[PBEsol ΔSCF on r2SCAN+rVV10 geometries] amorphous SiO2 with 4.1 OH per nm², C atom (in a molecule with no bond to the surface; bonded to 3 H and C) of intact adsorbed EtCOOH, coverage 0.69 per nm² (remark: its lab check passed, but had no case like this; one small patch, and a learned potential made the glass; the surface is metastable, as it has a lower form): C 1s binding energy (referenced to the vacuum level of the adsorbate-free surface, calibrated to one measured line) = 289.92 eV